First-principles data

formula & space group & functional & remark & result \\
\hline
CaCdZn3Se5 & Imm2 & r2SCAN+rVV10 & - & mean electron effective mass 0.15 m_e \\
CrMoNi$_8$ & P4/m, #83 & PBEsol & - & bulk modulus 252 GPa \\
ordered ScSb$_{0.5}$P$_{0.5}$ & P6$_3$/mmc, #194 & PET-OMAD-S (machine-learned potential) & without LO-TO splitting & highest zone-center phonon frequency 328 cm-1 \\
Ba3ZrSn2O9 & P-3m1 & r2SCAN & without LO-TO splitting & highest zone-center phonon frequency 775 cm-1 \\